First-principles data

Calculations on an In atom (neighbours O at 2.11, 2.16, 2.17, 2.34, 2.35 and 2.43 Å; nearest metal Zn at 2.99 Å; 4.33 Å from the defect) at an O vacancy (charge +1; the missing O was bonded to 3 In; nearest metals In at 1.9 Å, In at 2.2 Å, In at 2.9 Å, Zn at 3.1 Å and Zn at 3.2 Å) in a-InZnO (In:Zn = 1:5) with DFT (r2SCAN) (remark: a learned potential made the glass; it may ionize in a larger cell; this form is never the stable one in HSE06) yield a local s spin magnetization inside the PAW sphere of 0.003 electrons, a p-electron spin moment of the atom within its PAW sphere of 0.001 electrons and a d spin density integrated over the atom's PAW sphere of 0.000 electrons.
With ωB97X-D3(BJ), we obtain for gaseous TiF2(NH3)⁺ (doublet, cation of: amminedifluorotitanium) a Hirshfeld charge of the titanium atom of 0.99 e, a partial charge per F atom (Hirshfeld) of -0.20 e, a q_Hirshfeld(NH3) of 0.42 e, a Hirshfeld N_α − N_β for the Ti atom of 0.97, a Hirshfeld spin on each F of 0.00 and a Hirshfeld spin population on coordinated ammonia of 0.03.
With transition-state theory on rev-vdW-DF2//r2SCAN+rVV10, we obtain for the reaction BuSH → C4H9S* + H* (by C-H scission; BuSH = butanethiol) on bare molybdenum(110) (at a gas pressure of 10 Pa, in a 1.12 nm² simulation cell) (remark: this method missed its lab check on sticking probabilities; assumes that the H is carried off; with estimated vibrations) a log10 of the net rate per site in s⁻¹ at 150 °C, ignoring competing reactions of 4.4, a log10 of the net rate per site in s⁻¹ at 250 °C, ignoring competing reactions of 4.4, a log10 of the net rate per site in s⁻¹ at 350 °C, ignoring competing reactions of 4.3 and a log10 of the net rate per site in s⁻¹ at 450 °C, ignoring competing reactions of 4.3.
Calculations on the reaction [C5H7O2]* + HfCpCl3 → Cl* + [C5H7O2]Hf(C5H5)Cl2 (HfCpCl3 = trichloro(cyclopentadienyl)hafnium) at a full inhibitor layer of acetylacetone (enol) (bound by Hacac + NH2* → C5H7O2* + NH3; 3.4 per nm²) on non-crystalline Si3N4 with 4.3 surface NH2 and 4.3 surface NH per square nanometer (1.16 nm² surface unit cell) with r2SCAN+rVV10 (remark: not checked against measurements; from a constrained structure, not a true saddle; its edge-sharing tetrahedra may be unusually reactive; one patch of a glass that a learned potential made; the slab has a lower form) yield a ΔE_TS (vs. separated reactants) of 3.25 eV and an activation barrier from the adsorbed state of 4.41 eV.
Calculations on wurtzite GaN with 33.3% Sc on the cation sublattice, the Sc atoms filling neighboring basal planes in turn (Ga32Sc16N48 periodic cell, no epitaxial constraint, relaxed lattice, free of domain walls) with r2SCAN+rVV10 (remark: not checked against measurements) yield a piezoelectric tensor component e33 of 0.99 C/m2, a piezoelectric tensor component e31 of -0.38 C/m2, a piezoelectric tensor component e15 of -0.38 C/m2 and a thin-film piezoelectric stress constant e31,f (clamped) of -0.77 C/m2.
Calculations on an O atom (bonded to 3 In and 1 Zn; 3.29 Å from the defect) at an O vacancy (charge 0; the missing O was bonded to 3 In; nearest metals In at 1.8 Å, In at 1.8 Å, In at 3.0 Å, In at 3.2 Å and In at 3.5 Å) in amorphous In-Ga-Zn oxide (In:Ga:Zn = 10:1:1) with LAK on r2SCAN geometries (remark: such values missed their lab check; a learned potential made the glass) yield a ¹⁷O C_Q of -2.33 MHz.
With LAK on r2SCAN geometries, we obtain for a Ga atom (bonded to 4 O; 3.77 Å from the defect) at interstitial H (charge -1; as H on metal; nearest metals Ga at 1.5 Å, In at 2.3 Å, In at 2.9 Å, In at 3.1 Å and In at 3.3 Å) in amorphous oxide with a metal composition of In:Ga:Zn = 2:1:1 (remark: such values missed their lab check; a learned potential made the glass; usually not the lowest form at this charge; includes a lasting rearrangement of the glass) a ⁷¹Ga QCC (C_Q) of 11.4 MHz.
Calculations on a single Pd adatom on clean GaN(10-10) with r2SCAN+rVV10 yield a nearest-neighbour distance to N at the preferred adsorption site of 2.06 Å, an adatom height at the lowest-energy site, relative to the outermost atom of the clean surface of 1.62 Å, a q_Bader at the most stable adsorption site of 0.01 e and an adatom spin moment magnitude (Hirshfeld) at the preferred adsorption site of 0.00 μ_B.
Calculations on an In atom (neighbours O at 2.06, 2.10, 2.11, 2.17 and 2.17 Å; nearest metal Zn at 3.07 Å; 4.1 Å from the defect) at an O vacancy (charge +1; the missing O was bonded to 3 In and 1 Zn; nearest metals In at 2.0 Å, Zn at 2.0 Å, In at 2.4 Å, In at 2.8 Å and Zn at 3.7 Å) in amorphous oxide with a metal composition of In:Ga:Zn = 1:1:2 with HSE06 on r2SCAN geometries (remark: a learned potential made the glass; this form is never the stable one in HSE06) yield a local s spin magnetization inside the PAW sphere of 0.006 electrons, a p-electron spin moment of the atom within its PAW sphere of 0.003 electrons and a d spin density integrated over the atom's PAW sphere of 0.001 electrons.
Calculations on the Σ59 (7-13)[11-2] symmetric tilt grain boundary in fcc Au with DFT (r2SCAN) (remark: not checked against measurements; a lower structure may exist) yield a work of separation relative to the crystal's relaxed free surfaces of 1.76 J/m2.
Calculations on slip by [100] on (011) in WSi2 [I4/mmm] (between atomic planes 0.96 Å apart, under 3% compressive strain along the plane's normal, counting the work against that constant stress) with DFT (r2SCAN) (remark: not checked against measurements) yield an unstable SFE with out-of-plane relaxation only of 2660 mJ/m², a position of the unstable stacking fault as a fraction of the slip vector (normal relaxation only) of 0.5 and a maximum restoring stress, relaxation along the plane normal only of 27.55 GPa.
With ωB97X-D3(BJ), we obtain for the transition state of the gas-phase ligand exchange Ir(acac)(CO)2 + SiH2Cl2 → IrCl(CO)2 + SiH2ClOC(CH3)(CHC(CH3)(O)) (singlet path, step 1 of 2; acac: acetylacetonate) an interatomic distance R(Ir-O) for the bond cleaved during the reaction of 2.08 Å, a MBO of the Ir–O bond that breaks in the reaction of 0.41, an interatomic distance R(Si-Cl) for the bond cleaved during the reaction of 2.16 Å, a MBO of the Si–Cl bond that breaks in the reaction of 0.86, an Ir-Cl bond distance (bond that forms during the reaction) of 2.50 Å and a Mayer bond order of the new Ir–Cl bond made by the reaction of 0.38.
Calculations on MoCl5 adsorbed on a full inhibitor layer of (dimethylamino)trimethylsilane (bound by SiMe3(NMe2) + H* → SiC3H9* + C2H7N; 2.5 per nm²) on disordered RuO2 layer on Ru(0001), with 3.8 OH per nm² (a model of ruthenium's native oxide) (1.57 nm² cell) with optB88-vdW//r2SCAN+rVV10 (remark: not checked against measurements; its electronic state is in doubt; one patch of a glass that a learned potential made) yield a non-dissociative adsorption energy (negative if bound) of -0.82 eV.
Calculations on the gas-phase reaction SnH3F → SnH2F + H with a collision-limit estimate on PBE0-D3(BJ) (remark: not checked against measurements) yield a maximum possible log10 k∞ at 200 °C, k∞ in s⁻¹ of -16.2, a maximum possible log10 k∞ at 300 °C, k∞ in s⁻¹ of -10.4 and a maximum possible log10 k∞ at 400 °C, k∞ in s⁻¹ of -6.3.
With DD-PBE0, we obtain for F on O's site in amorphous In-Ga-Zn oxide (In:Ga:Zn = 5:1:3) (at an O site originally bonded to Ga at 1.85 Å, Zn at 1.94 Å, Zn at 1.95 Å) (remark: a learned potential made the glass; not checked against measurements; one site in one model) a reaction energy ΔE for V_O (charge 0) + ½F2 → filled site (charge +1) with E_F at the conduction band minimum (negative if favourable) of -4.22 eV and a reaction energy ΔE for V_O (charge +2) + ½F2 → filled site (charge +1) with E_F at the conduction band minimum (negative if favourable) of -4.61 eV.
Calculations on an O vacancy holding one H (charge 0; as H on metal; the missing O was bonded to 4 In; nearest metals In at 2.1 Å, In at 2.2 Å, In at 2.6 Å, In at 2.7 Å and Ga at 3.6 Å) in a-InGaZnO4 at a low density of 5.53 g/cm³ with LAK on r2SCAN geometries (remark: not checked against measurements; a learned potential made the glass; this form is never the stable one in HSE06) yield a standard deviation of the full EPR spectrum due to In, Ga and H hyperfine splittings of 281.5 mT, a standard deviation σ of the entire In, Ga and H hyperfine pattern in ESR after removing the nucleus with the largest contribution of 66.0 mT and a PR_spin (fraction of cell, ≈170 atoms) of 0.043.
With r2SCAN+rVV10//rev-vdW-DF2, we obtain for RhCl(PF3)2(ads) → Rh(PF3)2(ads) + Cl(ads) on the Rh(111) surface (remark: this method puts whole depositions too far uphill; the slab's lower magnetic state isn't used) a reaction energy with each species adsorbed separately of 0.01 eV.
Calculations on a surface Al atom (bonded to 2 Ni and Al, and to 2 F and Cl of the adsorbate; 1.5 Å above the adsorbate-free surface's top heavy atom) beside reacted ClF3 (split into Cl (on Al and Ni) and 3 × F (on Al)) on clean NiAl(110) (surface concentration Γ = 1.08 nm⁻²) with PBEsol ΔSCF on r2SCAN+rVV10 geometries (remark: its lab check passed, but had no case like this; other products may be lower) yield an Al 2p3/2 relative binding energy (substrate line set to zero) of 1.09 eV.
With DFT-LDA, we obtain for Er-doped, O-deficient tetragonal HfO2 (P42/nmc) with Er on 6.25% of cation sites and compensating vacancies on 1.56% of O sites (film constrained in plane to the (001) net of the polar phase, biaxially strained by -2%, own lowest-energy orientation, alloy modeled by one Hf30Er2O63 SQS) (remark: the same calculation in r2SCAN+rVV10 missed its lab check) an orientationally averaged static dielectric constant, clamped cell of 35.0, an out-of-plane static permittivity at fixed strain, fourfold axis in plane of 41.9, a smallest eigenvalue of the static ε_r tensor at zero strain change of 21.3, a median principal value of the static relative permittivity tensor, constant strain of 37.7 and a highest principal static relative permittivity at constant strain of 46.0.
With scalar-relativistic r2SCAN, we obtain for an isolated neutral K–Sn atom pair (lowest state identified, spin-unrestricted SCF) a S² expectation value at an internuclear distance of 0.6 Å of 3.76, a S² expectation value at an internuclear distance of 0.7 Å of 3.76, a S² expectation value at an internuclear distance of 0.8 Å of 3.76, a S² expectation value at an internuclear distance of 0.9 Å of 3.76, a S² expectation value at an internuclear distance of 1 Å of 0.76 and a S² expectation value at an internuclear distance of 1.1 Å of 0.76.
Calculations on a Zn atom (neighbours O at 1.89, 1.96 and 1.99 Å; nearest metal In at 2.78 Å; 1.56 Å from the defect) at an O vacancy (charge +1; the missing O was bonded to 1 In and 2 Zn; nearest metals Zn at 1.6 Å, In at 2.0 Å, Zn at 2.5 Å, Zn at 3.3 Å and Zn at 3.4 Å) in amorphous oxide with a metal composition of In:Ga:Zn = 2:1:3 with DFT (r2SCAN) (remark: not checked against measurements; a learned potential made the glass; the structure isn't a minimum in HSE06; it may ionize in a larger cell; the isotropic part lacks core polarization; this form is never the stable one in HSE06) yield a zinc-67 isotropic hyperfine constant of 63.7 MHz, a ⁶⁷Zn hyperfine tensor eigenvalue closest to zero of 55.2 MHz, a principal ⁶⁷Zn HFCC (middle in magnitude) of 60.4 MHz and a ⁶⁷Zn HFC tensor principal value of greatest magnitude of 75.7 MHz.
With ωB97X-D3(BJ), we obtain for gaseous TeS2⁻ (doublet, anion of: tellurium disulfide) a Te–S distance (center to ligand) of 2.269 Å and a S–Te–S angle of 111 °.
Calculations on gaseous IrHCl2 with ωB97M-V//PBE0-D3(BJ) yield an E_BS(M_S = 0) − E(S = 1) of 22.3 kJ mol⁻¹.
Calculations on an O atom (neighbours Zn at 2.00 Å (which has 4 O), Zn at 2.07 Å (4 O), In at 2.09 Å (5 O), In at 2.19 Å (6 O); 3.06 Å from the defect) at an O vacancy (charge +1; the missing O was bonded to 1 In, 1 Ga and 1 Zn; nearest metals In at 1.9 Å, Zn at 2.2 Å, Ga at 2.8 Å, Zn at 3.1 Å and Zn at 3.3 Å) in amorphous oxide with a metal composition of In:Ga:Zn = 1:1:4 with HSE06 on r2SCAN geometries (remark: a learned potential made the glass; it may ionize in a larger cell; this form is never the stable one in HSE06) yield a local s spin magnetization inside the PAW sphere of 0.008 electrons and a p-electron spin moment of the atom within its PAW sphere of 0.047 electrons.